Computed values

## HfTiSnS₆ (R3, #146)
PET-OMat-S+D3(BJ) (machine-learned potential) results
E_f: -1.15 eV atom⁻¹

## MgAgCl₃ (P3̄1m, #162)
PET-OMat-S (machine-learned potential) results
E_f: -1.45 eV atom⁻¹

## Sn3S3Se2Te (Cm), sheet, 1 layer
r2SCAN+rVV10 results
remark: doubtful: it includes the strain energy of another functional's geometry
E_f: -0.36 eV atom⁻¹

## SrAg₃Ga (I4mm, #107)
MACE-MPA-0 (machine-learned potential) results
remark: doubtful: it relaxed to a cell whose proportions differ from the given one's by over 8%
E_f: -0.25 eV atom⁻¹

## Fe₇Ir (I4/mmm, #139)
r2SCAN meta-GGA results
E_f: -0.09 eV atom⁻¹

## Si₃Ge₂Sn (I4̄m2, #119)
HSE06 hybrid DFT results
E_f: 0.07 eV atom⁻¹

## Sc₂NiAg (P4/mmm, #123)
DFT-LDA results
remark: doubtful: it includes the strain energy of another functional's geometry
E_f: -0.41 eV atom⁻¹

## Mg2Al2S3Te2 (P-3m1), sheet, 1 layer
PET-MAD-S 1.6+D3(BJ) (machine-learned potential) results
E_f: -1.20 eV atom⁻¹

## Nb₂O₅ (Pbam, #55)
r2SCAN meta-GGA results
E_f: -2.86 eV atom⁻¹
lab value: Nb2O5 (phase not stated): formation enthalpy -1940 kJ/mol, or -2.87 eV/atom (298 K)

## La₄Ag₂As₄SO (Cm, #8)
r2SCAN meta-GGA results
E_f: -1.63 eV atom⁻¹

## BaMgY₂O₅ (Immm, #71)
SevenNet-0 (machine-learned potential) results
E_f: -3.15 eV atom⁻¹

## RuNiSi (Pnma)
DFT (PBEsol) results
E_f: -0.58 eV atom⁻¹

## Cd₅SSe₄ (I4̄, #82)
r2SCAN meta-GGA results
E_f: -0.77 eV atom⁻¹

## Cu2HgSiSe2Te2 (Aem2)
MACE-MPA-0+D3(BJ) (machine-learned potential) results
E_f: -0.12 eV atom⁻¹

## MnAu6Ag2 (C2/m)
PET-OMat-S (machine-learned potential) results
E_f: -0.09 eV atom⁻¹

## VPt₈ (I4/mmm, #139)
PET-OMat-S (machine-learned potential) results
E_f: -0.28 eV atom⁻¹

## Au₈Sb (I4/mmm, #139)
HSE06 hybrid DFT results
remark: doubtful: it includes the strain energy of another functional's geometry
E_f: 0.04 eV atom⁻¹

## KAg₃ZrS₄ (P4̄3m, #215)
HSE06 hybrid DFT results
E_f: -0.93 eV atom⁻¹

## Zr₂CoSi (Pmc2₁, #26)
r2SCAN meta-GGA results
E_f: -0.62 eV atom⁻¹

## MgMo₂Si₂ (P4/mbm, #127)
DFT (PBEsol) results
E_f: -0.37 eV atom⁻¹

## Sn2GeS2Se4 (C2/m)
PET-OMat-S+D3(BJ) (machine-learned potential) results
E_f: -0.35 eV atom⁻¹

## Cd₂Zn₆SeSTe₆ (Cm, #8)
MACE-MPA-0+D3(BJ) (machine-learned potential) results
E_f: -0.45 eV atom⁻¹

## BaSr₄Ta₄O₁₅ (P3m1, #156)
DFT (PBEsol) results
E_f: -3.14 eV atom⁻¹

## Ag6AsPSe8 (Pm)
SCAN results
remark: doubtful: it includes the strain energy of another functional's geometry
E_f: -0.10 eV atom⁻¹